Calculations on In substituting for Ge in ThGeSe (I4/mmm) (1 in 10) with PET-MAD-S 1.6 (machine-learned potential) yield a substitution energy of 0.82 eV.
With SevenNet-l3i5 (machine-learned potential), we obtain for a Cu_{Ag} center in Ta6AuAg (Pm-3) (1-in-4 replacement) a substitution energy of -0.74 eV.
With rev-vdW-DF2, we obtain for P substituting for Te in PdTe2 (Pa-3) (1 in 16) (remark: doubtful) a substitution energy of 0.59 eV.
Calculations on an In_{Sn} center in half-Heusler HfNiSn (1-in-8 replacement) with RPBE (remark: doubtful: it includes the strain energy of another functional's geometry) yield a substitution energy of 1.07 eV.
With r²SCAN, we obtain for a Zn_{Au} center in RbAu (Pm-3m) (1-in-16 replacement) (remark: doubtful) a substitution energy of 1.05 eV.
Calculations on a Hf_{Ta} center in TaNbN2 (P-6m2) (1-in-8 replacement) with SevenNet-0 (machine-learned potential) yield a substitution energy of -0.96 eV.
Calculations on a Pb_{Al} center (site 1 of 4) in Ti3Al5 (Pmmm) (1-in-20 replacement) with PET-OMAD-S (machine-learned potential) yield a substitution energy of 1.12 eV.
Calculations on an As_{C} center (site 4 of 4) in GeSi3C4 (P3m1) (1-in-16 replacement) with GGA-PBE yield a substitution energy of 3.65 eV.
With PET-OMat-S (machine-learned potential), we obtain for a Bi_{Mg} center (site 2 of 2) in Mg2SnSiN4 (I-4) (1-in-8 replacement) a substitution energy of 4.63 eV.
Calculations on a Ge_{As} center (site 5 of 6) in In2AlAs3 (P3m1) (1-in-24 replacement) with r²SCAN yield a substitution energy of 1.38 eV.
Calculations on a Mg_{Bi} center (next to 1 Se and 5 Te) in BiSbSeTe2 (P1) (1-in-6 replacement) with PBE+D3(BJ) yield a substitution energy of -0.92 eV.
With SevenNet-0 (machine-learned potential), we obtain for a P_{O} center (3-fold site) in SnSiO4 (Cmmm) (1-in-16 replacement) a substitution energy of 5.68 eV.